{"formula": "NbO2(ClO2)", "sg": "Pc, No. 7", "xc": "DFT (r2SCAN)", "electronic permittivity": 4.26}